Calculated properties

Calculations on gaseous NbF3Cl2 (name: dichlorotrifluoroniobium) with binary-encounter-Bethe (BEB) theory on Hartree-Fock orbitals with an ωB97M-V threshold (remark: not checked against measurements) yield a total electron-impact ionization cross section at 15 eV of 0.361 Å².

With HSE06, we obtain for a substitutional Ir impurity at the Si site in zinc-blende SiGe (an ordered alloy, charge 0, spin 1/2, about C3v symmetry, nucleus: Si with 4 Ge at 2.40 Å, 7.93 Å from the atom with the most spin, mean of 3 alike) (remark: rough, as it's sensitive to the k-mesh; the isotropic part lacks core polarization) a principal ²⁹Si hyperfine value (smallest in size) of -3.68 MHz, a principal ²⁹Si hyperfine value (middle in size) of -3.88 MHz and a principal ²⁹Si hyperfine value (largest in size) of -6.97 MHz.

With rev-vdW-DF2, we obtain for the band of the Si-O stretch of O bonded to Hf and Si (mixed with the Hf-O stretch of O bonded to Hf and Si; motion of the slab's own bonds; one mode per cell) at the reacting site after the step O-Hf(C5H5)(OH)2* + H2O → O-Hf(OH)3* + CpH (earlier: HfCp(NMe2)3 binds at O-H and loses NMe2 as HNMe2, then H2O replaces the grafted group's NMe2 with OH, releasing HNMe2 (twice)) on α-cristobalite SiO2(101) with 4.9 single silanols per nm² (1.6 nm² cell) (remark: not checked against measurements; the product may have lower forms) an infrared intensity (per cell, field normal to the surface) of 200 km/mol.

Calculations on a vacancy of S next to interstitial H in zinc-blende ZnS [F-43m] (charge +1) with r2SCAN yield a Bader charge of Zn (mean over 2 atoms 1.9 Å from the defect's centre) of 0.91 e, a Bader charge of Zn (mean over 2 atoms 3.1 Å from the defect's centre) of 0.91 e, a Bader charge of S (mean over 6 atoms 3.6 Å from the defect's centre) of -0.94 e, a Bader charge of S (one atom 3.9 Å from the defect's centre) of -0.93 e and a Bader charge of S (mean over 4 atoms 4.1 Å from the defect's centre) of -0.93 e.